{"compound": "hcp silver", "system": "substitutional aluminum, site fraction 1/36", "method": "DFT (r2SCAN)", "remark": "doubtful", "substitutional energy [eV]": -0.4}
{"compound": "YSc5N6", "space_group": "P4/mmm", "system": "Pb substituting for Sc (site 2 of 3), 1 in 20", "method": "AM05", "remark": "doubtful: it includes the strain energy of another functional's geometry", "substitutional energy [eV]": 6.6}
{"compound": "ordered Ba0.5Sr0.5O2", "space_group": "Pmmm", "method": "RPA@r2SCAN", "excess enthalpy over a mechanical mixture of Immm SrO2 and Immm BaO2 [meV per atom]": 34.15}
{"compound": "ordered Hf0.5Ti0.5Se2", "space_group": "P2/m", "system": "tantalum on the titanium site, site fraction 1/4", "method": "rVV10", "substitutional energy [eV]": 1.1}